First-principles data

Within r2SCAN, NbAu<sub>2</sub> (space group Immm, no. 71) is found to have a DOS within ~0.2 eV of E<sub>F</sub> of 0.476 states/eV per atom, an average band velocity magnitude at E<sub>F</sub> of 4.335 10⁵ m/s, a free-carrier plasma energy averaged over all directions of 4.356 eV and a ρ × λ (directional average) of 16.79 10⁻¹⁶ Ω m².
LaCu<sub>2</sub>P<sub>2</sub> (space group I4/mmm, no. 139) was studied in SCAN, where its DOS within ~0.2 eV of E<sub>F</sub> equals 0.310 states/eV per atom.
Ti2ZnN (space group P63/mmc) was studied in LDA, where its DOS within ~0.2 eV of E<sub>F</sub> equals 0.567 states/eV per atom.
Within r2SCAN, HfTiNbZn (space group P4mm) is found to have a DOS within ~0.2 eV of E<sub>F</sub> of 1.149 states/eV per atom, an average band velocity magnitude at E<sub>F</sub> of 3.236 10⁵ m/s, a free-carrier plasma energy averaged over all directions of 4.666 eV, a ħω_p,ab of 5.260 eV, a Drude plasma frequency for light polarized along c of 3.160 eV and a ρ × λ (directional average) of 8.689 10⁻¹⁶ Ω m².
ZrRuRhGa (space group F-43m, no. 216) (sheared by +3.38% between the [110] and [001] axes) was studied in BEEF-vdW, where its DOS within ~0.2 eV of E<sub>F</sub> equals 0.109 states/eV per atom, its energy relative to the unstrained structure equals 4.883 meV per atom and its shearing stress (τ) equals 2.967 GPa.
HfSnS<sub>3</sub>Te (space group P3m1, no. 156) was studied in r2SCAN+rVV10, where its DOS within ~0.2 eV of E<sub>F</sub> equals 0.217 states/eV per atom.
Within HSE06, Mg<sub>3</sub>Zr<sub>2</sub> (space group R-3m, no. 166) (+3% (0001) biaxial strain) is found to have a DOS within ~0.2 eV of E<sub>F</sub> of 0.365 states/eV per atom, an energy relative to the unstrained structure of 18.48 meV per atom and a direction-averaged in-plane stress σ<sub>ip</sub> (positive for tension) of 3.980 GPa.
Within PBEsol+U+SOC, PbRe2O6 (space group P-31m) is found to have a DOS within ~0.2 eV of E<sub>F</sub> of 0.631 states/eV per atom, a largest local spin magnetic moment μ<sub>spin</sub> of 0.704 Bohr magnetons and a largest absolute orbital contribution to an atom's magnetic moment of 0.072 Bohr magnetons.
Within GAM, Nb<sub>4</sub>Mo<sub>3</sub>Pt (space group Pmmm, no. 47) (biaxially strained by +4.5% in the (001) plane, cell otherwise fixed) is found to have a DOS within ~0.2 eV of E<sub>F</sub> of 0.831 states/eV per atom, an energy relative to the unstrained structure of 89.13 meV per atom and a direction-averaged in-plane stress σ<sub>ip</sub> (positive for tension) of 17.79 GPa.
Sc<sub>4</sub>Ru (space group I4/m, no. 87) was studied in r2SCAN, where its DOS within ~0.2 eV of E<sub>F</sub> equals 1.014 states/eV per atom.
Within PBEsol, AgIn (space group P4/nmm, no. 129) is found to have a DOS within ~0.2 eV of E<sub>F</sub> of 0.402 states/eV per atom, a free-carrier plasma energy averaged over all directions of 9.214 eV, a ħω_p,ab of 9.640 eV, a Drude plasma frequency for light polarized along c of 8.296 eV, a ρ × λ (directional average) of 7.780 10⁻¹⁶ Ω m² and a (ρλ)_ab of 7.086 10⁻¹⁶ Ω m².
Within optB88-vdW, PtPdIn (space group C2/m) (+5.4% shear strain between [010] and [001]) is found to have a DOS within ~0.2 eV of E<sub>F</sub> of 0.333 states/eV per atom.
Within MS1, Sc4La (space group I4/m) is found to have a DOS within ~0.2 eV of E<sub>F</sub> of 1.683 states/eV per atom.
Within PBEsol, BaCaIrGa (space group R3m, no. 160) is found to have a DOS within ~0.2 eV of E<sub>F</sub> of 0.805 states/eV per atom, a G<sub>H</sub> of 8.11 GPa, a Hill-averaged Young's modulus of 22.05 GPa, an elastic stiffness c11 of 66.70 GPa, an elastic stiffness c12 of 47.61 GPa and an elastic stiffness c13 of 10.93 GPa.
Within HSE06, Nb<sub>2</sub>RuAg (space group P4/mmm, no. 123) is found to have a DOS within ~0.2 eV of E<sub>F</sub> of 0.646 states/eV per atom, an average band velocity magnitude at E<sub>F</sub> of 5.752 10⁵ m/s, a G<sub>H</sub> of 77.47 GPa, a Hill-averaged Young's modulus of 207.0 GPa, an elastic stiffness c11 of 254.3 GPa and an elastic stiffness c12 of 199.2 GPa.
Within LDA, Ca<sub>2</sub>PbSb<sub>2</sub> (space group Immm, no. 71) is found to have a DOS within ~0.2 eV of E<sub>F</sub> of 0.363 states/eV per atom, a G<sub>H</sub> of 25.14 GPa, a Hill-averaged Young's modulus of 64.03 GPa, an isotropic Poisson ratio (VRH) of 0.274, a polycrystalline longitudinal elastic wave velocity v<sub>l</sub> of 3.598 km/s and a polycrystalline transverse sound velocity of 2.009 km/s.